DFT results

DD-RSH-CAM run on YLaO2H2 (No. 115) finished: theoretical lowest direct bandgap = 5.673 eV
DFT-HSE06 run on AgScSSe (No. 160) finished: theoretical lowest direct bandgap = 2.779 eV
PBEsol+D3(BJ) run on Zn3BeTeS3 (No. 160) finished: theoretical lowest direct bandgap = 1.478 eV
mBJ run on CaAu2SiTe4 (No. 121) finished: theoretical lowest direct bandgap = 0.955 eV
DFT-HSE06 run on YNbO4 (I41/amd), +3% shear strain between [100] and [001] finished: theoretical lowest direct bandgap = 5.647 eV [expt.: unstrained YNbO4 (C2/c): band gap 4.1 eV]
LDA (VWN) run on CdMgSeS (No. 25), ε_biax = -2.25% in the (001) plane finished: theoretical lowest direct bandgap = 0.704 eV
DD-r2SCANH run on Rh2O3(II)-type Ga2O3 finished: theoretical lowest direct bandgap = 5.614 eV [expt.: Ga2O3 (β, C2/m): smallest direct gap 4.9 eV (ARPES)]
DFT-HSE06 run on CuAsN2 (No. 122) finished: theoretical lowest direct bandgap = 1.664 eV
MS2 run on W3Se2Te4 (No. 187), uniaxial strain ∥ [0001]: -2.4%, transverse dimensions constant finished: theoretical lowest direct bandgap = 0.431 eV
HISS run on YSc3In2N6 (P3m1), +1.5% biaxial strain in the (10-10) plane finished: theoretical lowest direct bandgap = 2.499 eV, energy relative to the unstrained structure = 7.481 meV atom⁻¹, ⟨σ∥⟩ (tension positive) = 6.439 GPa
DFT-HSE06 run on Ga5AlN6 (P3m1) finished: theoretical lowest direct bandgap = 3.306 eV
SCAN+rVV10 run on Sn2NaAgBr6 (No. 146) finished: theoretical lowest direct bandgap = 3.030 eV
DD-r2SCANH run on Mg4KSb3 (No. 166) finished: theoretical lowest direct bandgap = 1.785 eV
evGW@r2SCAN run on CdBe2SSe2 (No. 36), at the lattice parameters of Be2ZnSSe2 finished: theoretical lowest direct bandgap = 4.566 eV
DFT-PBEsol run on NaLiIn2Se4 (I-4) finished: theoretical lowest direct bandgap = 1.531 eV
HISS+SOC run on wakefieldite (VYO4), +1.5% [001]/[100] shear strain finished: theoretical lowest direct bandgap = 5.391 eV, energy relative to the unstrained structure = 0.490 meV atom⁻¹, shear stress = 0.800 GPa [expt.: unstrained VYO4 (I41/amd): optical gap 4.0 eV (approximate absorption edge)]